Simulation summary

unsupported (100) nanosheet comprising 6 cationic layers of orthorhombic Pca21-HfO2, polar axis c, 1×2 cell, bare, doped with 1 Si for Hf per 51 Å² cell, dopants in the middle layers
functional: LDA on r2SCAN+rVV10 geometries
remark: not checked against measurements; includes the doped film's leaving its phase
solution energy with α-cristobalite consumed and monoclinic HfO2 released: 0.039 eV per Si